## non-crystalline Al2O3 with 7.2 surface OH groups per square nanometer, reaction O-H* + SiH3Cl → O-SiH2Cl* + H2, simulation cell cross-section 1.11 nm²
ωB97M-V//r²SCAN+rVV10 results
remark: r2SCAN+rVV10 missed its lab check on barriers; a higher saddle may lie on the way; one patch of a glass that a learned potential made; other bonds change too; the slab has a lower form
transition-state energy relative to the separated reactants: 0.23 eV

## amorphous In-Zn-O with In:Zn = 1:3, O atom (bonded to 1 In and 3 Zn; 2.60 Å from the defect) at an O vacancy holding one H (charge +1; as H on metal; the missing O was bonded to 1 In and 3 Zn; nearest metals Zn at 1.9 Å, In at 2.1 Å, Zn at 2.3 Å, Zn at 2.8 Å and Zn at 3.2 Å)
r2SCAN meta-GGA results
remark: such values missed their lab check; a learned potential made the glass; the sign means little, as η is near 1
NQCC C_Q for ¹⁷O: -1.85 MHz
quadrupolar asymmetry parameter η_Q: 0.90